Calculations on rhombohedral Rb4Hf5O12 [No. 148] with r2SCAN+rVV10 yield a density of 7.06 g/cm³ and a cohesive energy of 6.58 eV/atom.
With DFT-r2SCAN, we obtain for monoclinic La5Se2S5 [No. 12] a density of 5.03 g/cm³, a cohesive energy of 5.72 eV/atom and a states at Fermi level of 0.155 per eV per atom.
With DFT-r2SCAN, we obtain for tetragonal Sr4Ni3O10 [No. 139] a density of 5.74 g/cm³, an energy above competing phases of 132 meV/atom, a cohesive energy of 4.85 eV/atom and a states at Fermi level of 0.33 per eV per atom.
Calculations on hexagonal MoIr3 [No. 194] with DFT-r2SCAN yield a density of 19.43 g/cm³, an energy above competing phases of -68 meV/atom, a cohesive energy of 7.09 eV/atom and a states at Fermi level of 0.53 per eV per atom.
Calculations on orthorhombic LaRuOsSi2 [No. 67] with DFT-r2SCAN yield a density of 9.01 g/cm³, an energy above competing phases of -2 meV/atom, a cohesive energy of 6.39 eV/atom and a states at Fermi level of 0.39 per eV per atom.
Calculations on monoclinic ordered Hg0.25Zn0.75GeI4 [No. 6] with DFT-r2SCAN yield a density of 4.61 g/cm³, an energy above competing phases of 11 meV/atom and a cohesive energy of 2.13 eV/atom.
Calculations on triclinic CaMg7WO4(SO4)7 [No. 1] with r2SCAN0 yield a density of 3.40 g/cm³ and an energy above competing phases of 31 meV/atom.
Calculations on monoclinic LiGeSeS [No. 4] with r2SCAN+D4 yield a density of 3.43 g/cm³.
With DFT-r2SCAN, we obtain for tetragonal VW4Ge2Si [No. 140] a density of 13.86 g/cm³, an energy above competing phases of 87 meV/atom, a cohesive energy of 6.20 eV/atom and a states at Fermi level of 0.45 per eV per atom.
With DFT-r2SCAN, we obtain for monoclinic Sc6Hf2WC8 [No. 8] a density of 6.67 g/cm³, an energy above competing phases of 46 meV/atom, a cohesive energy of 6.91 eV/atom and a states at Fermi level of 0.15 per eV per atom.
Calculations on orthorhombic CuAl7Ta16O48 [No. 65] with DFT-r2SCAN yield a density of 8.35 g/cm³, an energy above competing phases of 62 meV/atom and a cohesive energy of 7.08 eV/atom.
With r2SCAN+rVV10, we obtain for orthorhombic W7Mo4Tc2Pb [No. 63] a density of 15.00 g/cm³, an energy above competing phases of 46 meV/atom, a cohesive energy of 7.04 eV/atom and a states at Fermi level of 0.50 per eV per atom.
With r2SCAN+rVV10, we obtain for tetragonal Ta28HgTe4Se4 [No. 111] a density of 13.08 g/cm³, an energy above competing phases of 23 meV/atom, a cohesive energy of 7.14 eV/atom and a states at Fermi level of 0.64 per eV per atom.
With r2SCAN+rVV10, we obtain for tetragonal MgIrAl2 [No. 123] a density of 6.93 g/cm³, an energy above competing phases of 213 meV/atom, a cohesive energy of 4.67 eV/atom and a states at Fermi level of 0.35 per eV per atom.
Calculations on tetragonal HgBe7Te8 [No. 111] with DFT-r2SCAN yield a density of 5.54 g/cm³ and a cohesive energy of 3.23 eV/atom.
With DFT-r2SCAN, we obtain for hexagonal Cu3Sn [No. 194] a density of 9.14 g/cm³, an energy above competing phases of 26 meV/atom, a cohesive energy of 3.71 eV/atom and a states at Fermi level of 0.25 per eV per atom. Measurements on Cu3Sn (orthorhombic Cu3Ti type, Pmmn) find a density of 8.9 g/cm³.